Conduction electrons in Sc2 Te3 (space group P2$_1$/m, No. 11) was studied in HSE06 with spin–orbit coupling, where its Seebeck coefficient at 300 K and a carrier concentration of 1e+18 cm⁻³ equals -562 uV/K, its Seebeck coefficient at 300 K and a carrier concentration of 1e+19 cm⁻³ equals -366 uV/K, its Seebeck coefficient at 300 K and a carrier concentration of 1e+20 cm⁻³ equals -190 uV/K and its Seebeck coefficient at 300 K and a carrier concentration of 1e+21 cm⁻³ equals -54 uV/K.

Cs3 O3 Rh1 (space group Cmcm, No. 63) was studied in r2SCAN+rVV10, where its high-frequency edge of the phonon DOS equals 722 1/cm, its highest long-wavelength LO phonon frequency ω$_{LO}$ equals 722 1/cm, its mean phonon frequency equals 201 1/cm, its Debye temperature from the mean phonon frequency equals 386 K, its width of the largest phonon bandgap equals 364 1/cm and its phonon zero-point energy E$_{ZP}$ equals 37.4 meV atom⁻¹.

Within DFT-r2SCAN, Cs1 Ga1 O6 Se2 (space group C2/m, No. 12) is found to have a highest infrared-active longitudinal optical mode frequency of 855 1/cm.

Within r2SCAN+U, Dy2NiMnO6 (space group P21/c) (at 600 K) is found to have a cutoff frequency for 50% of the phonon heat transport of 59 1/cm and a cutoff frequency for 90% of the phonon heat transport of 216 1/cm.

Within DFT-r2SCAN, ordered In$_{0.25}$Al$_{0.75}$P (space group P$\bar{4}$3m, No. 215) is found to have a largest linear electro-optic coefficient of 1.39 pm/V, a maximum n³r of 30.7 pm/V, a maximum electro-optic figure of merit n³r/ε (ε along the field) of 3.00 pm/V and a refractive index of 2.801.

Within DFT-r2SCAN, Pd2 Si3 Y3 (space group Cmcm, No. 63) is found to have an rms displacement of Si along the a axis at 298 K of 0.072 angstrom, an rms displacement u$_{rms}$ of Si along [010] at T = 298 K of 0.086 angstrom and a u$_{rms}$,∥c(Si, 298 K) of 0.084 angstrom.

Within DFT-r2SCAN, CsBiO2 (space group C2/c) is found to have a high-frequency edge of the phonon DOS of 596 1/cm, a highest long-wavelength LO phonon frequency ω$_{LO}$ of 595 1/cm, a mean phonon frequency of 213 1/cm, a Debye temperature from the mean phonon frequency of 409 K, a width of the largest phonon bandgap of 33 1/cm and a phonon zero-point energy E$_{ZP}$ of 39.6 meV atom⁻¹.

Within r2SCAN with spin–orbit coupling, holes in Li2 O11 Ta4 (space group R$\bar{3}$c, No. 167) is found to have a Seebeck coefficient at 300 K and a carrier concentration of 1e+18 cm⁻³ of 594 uV/K, a Seebeck coefficient at 300 K and a carrier concentration of 1e+19 cm⁻³ of 398 uV/K, a Seebeck coefficient at 300 K and a carrier concentration of 1e+20 cm⁻³ of 221 uV/K and a Seebeck coefficient at 300 K and a carrier concentration of 1e+21 cm⁻³ of 102 uV/K.

takedaite (Ca$_3$(BO$_3$)$_2$) was studied in DFT-r2SCAN, where its high-frequency edge of the phonon DOS equals 1370 1/cm, its highest long-wavelength LO phonon frequency ω$_{LO}$ equals 1370 1/cm, its mean phonon frequency equals 481 1/cm, its Debye temperature from the mean phonon frequency equals 922 K, its width of the largest phonon bandgap equals 286 1/cm and its phonon zero-point energy E$_{ZP}$ equals 89.4 meV atom⁻¹.

La1 Sc1 Se6 Y2 (space group R3, No. 146) was studied in r2SCAN and r2SCAN+rVV10, where its high-frequency dielectric constant ε$_∞$ equals 6.79, its phonon contribution to the static permittivity equals 10.6, its refractive index equals 2.61, its birefringence equals 0.006, its sub-gap reflectivity R equals 0.198 and its electronic polarisability equals 44.8 Å³ per formula unit.

Sc3GaO6 (space group R-3) was studied in DFT-r2SCAN, where its most intense Raman peak equals 345 1/cm, its area percentage of the strongest Raman peak equals 16, its Raman efficiency dS/dΩ of the most intense line equals 68 ×10⁻⁹ per cm per sr, its combined scattering efficiency of all Raman-active modes equals 430 ×10⁻⁹ per cm per sr and its mean ε$_∞$ equals 4.18.

Within DFT-r2SCAN, MgZnSe2 (space group I-42d) (remark: signs depend on the cell's orientation) is found to have a second harmonic generation (SHG) coefficient d$_{14}$ of 9.82 pm/V.

Within HSE06 with spin–orbit coupling, stannite-type Cu$_2$HgSiTe$_4$ is found to have a n$_i$(600 K) of 4e+16 per cm³ and a n$_i$(900 K) of 6.7e+17 per cm³.

Within DFT-r2SCAN, B2 Bi1 O6 Y1 (space group R$\bar{3}$, No. 148) (remark: has imaginary modes) is found to have a most negative vibrational frequency of the lattice of -33 1/cm, a high-frequency edge of the phonon DOS of 1345 1/cm and a highest long-wavelength LO phonon frequency ω$_{LO}$ of 1345 1/cm.

Within DFT-HSE06, SrFe(SeO4)2 (space group P-1) is found to have a high-frequency dielectric constant ε$_∞$ of 3.10, a refractive index of 1.76, a birefringence of 0.051, a sub-gap reflectivity R of 0.076 and an electronic polarisability of 15.3 Å³ per formula unit.

Within r2SCAN+rVV10, La1 S1 Sb1 Zn1 (space group R$\bar{3}$m, No. 166) (for T = 300 K) is found to have a median phonon group velocity (heat-carrying modes, κ$_{max}$ direction) of 1.4 km/s and a median heat-carrier lifetime in the most thermally conductive direction of 13 ps.

Ag2 O4 Si1 Zn1 (space group I$\bar{4}$, No. 82) was studied in DFT-r2SCAN, where its one-dimensional r.m.s. amplitude of vibration of silver atoms at 0 K equals 0.053 angstrom, its one-dimensional r.m.s. amplitude of vibration of zinc atoms at 0 K equals 0.045 angstrom, its one-dimensional r.m.s. amplitude of vibration of silicon atoms at 0 K equals 0.044 angstrom and its one-dimensional r.m.s. amplitude of vibration of oxygen atoms at 0 K equals 0.060 angstrom.

Ba1 Mg1 P2 Sr1 (space group Cmc2$_1$, No. 36) was studied in r2SCAN+rVV10 and r2SCAN, where its Froehlich coupling parameter of the electron polaron equals 1.04, its electron-polaron binding energy E$_b$ equals 36 meV, its polaron effective mass m*$_p$ (electron) equals 0.64 m0, its valence-band Fröhlich constant equals 1.23, its polaronic binding energy of a hole equals 43 meV and its hole-polaron mass m$_{pol}$ equals 0.87 m0.

Conduction electrons in ordered Ba$_{0.5}$Sr$_{0.5}$As$_3$ (space group Cm, No. 8) was studied in HSE06 with spin–orbit coupling, where its maximum PF/τ at 600 K with a Seebeck coefficient of at least 100 μV/K in magnitude equals 20 ×10¹⁰ W/(m K² s) and its maximum PF/τ at 900 K with a Seebeck coefficient of at least 100 μV/K in magnitude equals 44 ×10¹⁰ W/(m K² s).

Conduction electrons in Br3 Nb1 Se1 (space group P2/c, No. 13) was studied in r2SCAN with spin–orbit coupling (remark: The undoped crystal's own electrons and holes change the coefficient by 10 μV/K or more up to 10¹⁹ per cm³ at 900 K, and the second set's often at heavier doping and lower temperature too. Those values hang on the gap, and on giving electrons and holes the same relaxation time. r2SCAN usually makes a gap too narrow. HSE06 gives these bands a gap of 1.68 eV), where its Seebeck coefficient at 300 K and a carrier concentration of 1e+18 cm⁻³ equals -596 uV/K, its Seebeck coefficient at 300 K and a carrier concentration of 1e+19 cm⁻³ equals -399 uV/K, its Seebeck coefficient at 300 K and a carrier concentration of 1e+20 cm⁻³ equals -214 uV/K and its Seebeck coefficient at 300 K and a carrier concentration of 1e+21 cm⁻³ equals -70 uV/K.

Conduction electrons in O3 Tl1 V1 (space group Pbcm, No. 57) was studied in r2SCAN with spin–orbit coupling (remark: The electrons are so heavy that they may hop rather than move in bands, which the calculation assumes), where its maximum S²σ/τ at 300 K equals 12 ×10¹⁰ W/(m K² s), its maximum S²σ/τ at 600 K equals 18 ×10¹⁰ W/(m K² s) and its maximum S²σ/τ at 900 K equals 19 ×10¹⁰ W/(m K² s).

Within r2SCAN+rVV10, Se1 Sr6 Te5 (space group C2/m, No. 12) is found to have an average phonon frequency of the Sr atoms of 108 1/cm, an average phonon frequency of the Te atoms of 92 1/cm and an average phonon frequency of the Se atoms of 109 1/cm.

Er1 K1 O2 (space group R$\bar{3}$m, No. 166) was studied in DFT-r2SCAN, where its average on-site harmonic force constant for potassium equals 55 N/m, its average on-site harmonic force constant for erbium equals 246 N/m and its average on-site harmonic force constant for oxygen equals 139 N/m.

Within DFT-r2SCAN, In1 Pt1 (space group C2/m, No. 12) (for T = 300 K) is found to have a frequency at 50% cumulative lattice thermal conductivity for 100 nm grains of 37 1/cm and a frequency at 90% cumulative lattice thermal conductivity for 100 nm grains of 92 1/cm.